First-principles data

monoclinic YSc2Al2N5 (C2/m, no. 12) ((001) plane strained biaxially by +1%) was studied in DFT (PBEsol), where its hole effective mass (harmonic mean over directions) equals 0.461 m₀, its strain energy equals 2.996 meV atom⁻¹ and its mean in-plane stress σ_∥ (positive = tensile) equals 4.576 GPa.
monoclinic BaSrBi4O12 (C2/m, no. 12) ((001) plane strained biaxially by -0.8%) was studied in r2SCAN meta-GGA (remark: doubtful), where its hole effective mass (harmonic mean over directions) equals 4.252 m₀.
Within MS1, Zn2TiSe4 (I-42m) is found to have a hole effective mass (harmonic mean over directions) of 0.712 m₀.
Within r2SCAN+D3(BJ), monoclinic Sr2CaBr6 (C2/m, no. 12) (remark: doubtful) is found to have a hole effective mass (harmonic mean over directions) of 2.041 m₀.
C4H4O2 (P-1) (at 4 GPa) was studied in optB88-vdW, where its hole effective mass (harmonic mean over directions) equals 2.432 m₀.
orthorhombic SrCaMgPAs (Cmc2_1, no. 36) ((100) plane strained biaxially by +2.4%) was studied in r2SCAN meta-GGA, where its hole effective mass (harmonic mean over directions) equals 0.482 m₀, its strain energy equals 7.800 meV atom⁻¹ and its mean in-plane stress σ_∥ (positive = tensile) equals 2.022 GPa.
cubic Ag3SO4F (P-43m, no. 215) ((001) biaxial strain, ε_∥ = -3.6%, ε_⊥ = 0) was studied in DFT (PBEsol), where its hole effective mass (harmonic mean over directions) equals 1.263 m₀, its strain energy equals 21.17 meV atom⁻¹ and its mean in-plane stress σ_∥ (positive = tensile) equals -7.174 GPa.
Within r2SCAN meta-GGA, triclinic TiTeSe4O12 (P-1, no. 2) (remark: doubtful) is found to have a hole effective mass (harmonic mean over directions) of 1.488 m₀.
α-oxygen (O) (under 4.5 GPa) was studied in rVV10 (remark: doubtful), where its hole effective mass (harmonic mean over directions) equals 3.088 m₀.
monoclinic C4S6 (P2_1/c, no. 14) ((010) plane strained biaxially by -1%) was studied in r2SCAN+D3(BJ), where its hole effective mass (harmonic mean over directions) equals 1.784 m₀.
Pb3Ge5Se2Te6 (Cm) (+0.5% uniaxial strain along [100]) was studied in r2SCAN meta-GGA (remark: doubtful), where its hole effective mass (harmonic mean over directions) equals 0.293 m₀.
Within TASK, tetragonal Au2Bi2O2SSe (P4mm, no. 99) is found to have a hole effective mass (harmonic mean over directions) of 0.416 m₀.